At the DFT-r2SCAN level, HgGaAlSe4 (I-4) shows a hole mass (harmonic mean over directions) of 0.406 m_e and a highest zone-centre vibration of the computed cell of 369.0 cm⁻¹.
According to vdW-DF-cx, monoclinic LaYTl₂Te₄ (P2/m) has a hole mass (harmonic mean over directions) of 0.250 m_e.
According to DFT-PBEsol, monoclinic Na₂CaCl₄ (C2/m) (remark: doubtful) has a hole mass (harmonic mean over directions) of 3.580 m_e.
According to r2SCAN+rVV10, rhombohedral Pb₃ZnS₃Te (R3m) has a hole mass (harmonic mean over directions) of 0.427 m_e.